1. gaseous Sc(OH)(OEt)2, name: diethoxo(hydroxo)scandium: ωB97M-V//ωB97X-D3(BJ) O 2p share of the orbital emptied by vertical ionization 75 %, C 2p share of the orbital emptied by vertical ionization 14 %, H 1s share of the orbital emptied by vertical ionization 6 %, root-mean-square radius of the orbital emptied by vertical ionization 2.2 Å